First-principles data

We ran DFT-r2SCAN on wurtzite AlN co-doped with Be (4.17% of cation sites) and Ti (4.17% of cation sites) (stress-free, Al44Be2Ti2N48 SQS supercell, one configuration) and found that its c-axis longitudinal acoustic velocity with piezoelectric stiffening is 10.85 km s⁻¹.
We ran DFT-PBEsol on wurtzite AlN with Mg on 25% of the cation sites and Zr on 25% of the cation sites, with the dopants confined to every second basal plane (stress-free, Al24Mg12Zr12N48 cell) and found that its c-axis longitudinal acoustic velocity with piezoelectric stiffening is 7.51 km s⁻¹.
When wurtzite GaN with Mg on 16.7% of the cation sites and Sn on 16.7% of the cation sites (stress-free, one quasi-random Ga32Mg8Sn8N48 cell) is calculated with DFT-r2SCAN (remark: not checked against measurements), the c-axis longitudinal acoustic velocity with piezoelectric stiffening is 7.50 km s⁻¹.
We ran r2SCAN+rVV10 on wurtzite GaN co-doped with Ca (16.7% of cation sites) and Zr (16.7% of cation sites) (film orientation (0001), -2% biaxial strain, Ga32Ca8Zr8N48 simulation cell, one quasi-random structure) (remark: not checked against measurements) and found that its c-axis longitudinal acoustic velocity with piezoelectric stiffening is 6.99 km s⁻¹.
We ran r2SCAN+rVV10 on wurtzite-type ZnO with calcium substituted on 25% of the cation sites (film orientation (0001), +2% biaxial strain, Zn36Ca12O48 simulation cell, one quasi-random structure) (remark: not checked against measurements) and found that its c-axis longitudinal acoustic velocity with piezoelectric stiffening is 5.85 km s⁻¹.
We ran DFT-PBEsol on w-GaN with 4.17% As on the anion sublattice (Ga48N46As2 supercell, cell shape and volume relaxed to zero stress) (remark: not checked against measurements) and found that its c-axis longitudinal acoustic velocity with piezoelectric stiffening is 7.76 km s⁻¹.